Crystal; Space group; Method; Remark; Alloy formation enthalpy from the Cm parent compounds Sc2InAl2N5 and Sc2InGa2N5 [meV/atom]
ordered Sc0.4In0.2Al0.2Ga0.2N; Cm, monoclinic; PBE0; doubtful: it includes the strain energy of another functional's geometry; -1.663